Q: What does DFT-LDA give for HfPd5 (Cmmm) (on the lattice of TiPd5)?
A: The density of states within about 0.2 eV of the Fermi energy is 0.421 states/eV per atom.